Calculated properties

According to r2SCAN, Th2PaPt4 (space group #122) has a density of 15.21 g/cc, a ΔE vs. competing phases of 63 meV atom⁻¹, a cohesive energy of the solid of 7.03 eV/atom and a N(EF) of 1.01 per eV per atom.
At the PBEsol level, AuPbSn (space group #216) shows a density of 11.05 g/cc and a N(EF) of 0.63 per eV per atom.
According to r2SCAN+rVV10, Rb2HfF6 (space group #164) has a density of 5.17 g/cc, a ΔE vs. competing phases of 6 meV atom⁻¹ and a cohesive energy of the solid of 5.26 eV/atom.
Experimentally, ZnSb (Pbca) has a density of 6.33 g/cm³ (orthorhombic, 298 K). At the r2SCAN level, orthorhombic ZnSb (space group Pbca) shows a density of 6.35 g/cc, a ΔE vs. competing phases of 1 meV atom⁻¹ and a cohesive energy of the solid of 2.08 eV/atom.
According to PBEsol, HfCo3B2 (space group P6/mmm) has a density of 10.50 g/cc and a N(EF) of 0.40 per eV per atom.
At the r2SCAN level, LiTiNb2In2 (space group #99) shows a density of 6.97 g/cc, a ΔE vs. competing phases of 20 meV atom⁻¹, a cohesive energy of the solid of 4.19 eV/atom and a N(EF) of 0.69 per eV per atom.
At the r2SCAN level, Y3RuAs2 (space group #164) shows a density of 5.92 g/cc, a ΔE vs. competing phases of 303 meV atom⁻¹, a cohesive energy of the solid of 5.08 eV/atom and a N(EF) of 0.28 per eV per atom.
According to r2SCAN+rVV10, Cs2PdBr4 (space group #123) has a density of 4.03 g/cc, a ΔE vs. competing phases of 21 meV atom⁻¹ and a cohesive energy of the solid of 3.07 eV/atom.